HfZr7C4N (space group R3m, No. 160); PBEsol; mixing enthalpy with respect to R-3m Hf8C4N and R-3m Zr8C4N: -0.612 meV per atom